1. Y2SbTe (R3m, no. 160): optB88-vdW enthalpy of formation -1.30 eV/atom
2. Ba2AlTaO6 (Fm-3m, no. 225): BLYP (remark: doubtful: it includes the strain energy of another functional's geometry) enthalpy of formation -3.18 eV/atom
3. Ga3AlPBiAs2 (Pm, no. 6): r²SCAN+rVV10 (remark: doubtful: it includes the strain energy of another functional's geometry) enthalpy of formation -0.32 eV/atom
4. Lu2Rh3Ge (R-3m, no. 166): optB88-vdW enthalpy of formation -0.90 eV/atom